Crystal	Symmetry	Case	Theory	Remark	Result
LiNa₂Te₃	Cmcm	-	GGA-PBE	doubtful: it includes the strain energy of another functional's geometry	heat of formation -0.7 eV atom⁻¹
lithium osmate	R3̄c	+1.5% biaxial strain in the (10-10) plane	PET-MAD-S 1.6 (machine-learned potential)	-	elastic strain energy 3.533 meV/atom; ⟨σ∥⟩ (tension positive) 3.869 GPa
Ti2Te3S	-	sheet, -3% biaxial strain in its plane	GGA-PBEsol	doubtful	WF 4.9 eV
Sn₄InPdAu₂	P2/m	+1.5% biaxial strain in the (001) plane	r²SCAN	-	atomic volume 24 A^3/atom
BiV₂O₆	P4₂/mnm	-	PBE+U	-	calculated gap between occupied and unoccupied bands at the sampled k-points (may overestimate the band gap, reported as 0 below 0.1 eV) 0.00 eV
CoMnV₂As₂	R3m	-3% biaxial strain in the (11-20) plane	PET-OMat-S (machine-learned potential)	-	lowest zone-centre optic mode frequency (negative when imaginary) 129.1 cm⁻¹
CuLuPI	P3m1	-	PET-OMat-S+D3(BJ) (machine-learned potential)	-	elastic stiffness c11 62.51 GPa; elastic stiffness c12 61.77 GPa; elastic stiffness c13 33.64 GPa; elastic stiffness c33 69.58 GPa; elastic stiffness c44 -52.74 GPa
WMoSe4	Pmma	+3% biaxial strain in the (100) plane, other dimensions held	PBE+D3(BJ)	-	average nearest-neighbor distance 2.551 Å; minimum first-shell distance around W 2.548 Å; d_max from W to its first coordination shell 2.555 Å